Simulation summary

Within PBEsol, the (100) surface of Mg2YAu2 (space group I4/mmm) (4.0 Å film) is found to have a near-Fermi-level density of states (DOS, window half-width ≈ 0.2 eV) of 0.842 states/eV per atom.
Within BEEF-vdW, the (10-11) surface of La2Y3 (space group R-3m) (9.3 Å film) is found to have a near-Fermi-level density of states (DOS, window half-width ≈ 0.2 eV) of 1.981 states/eV per atom.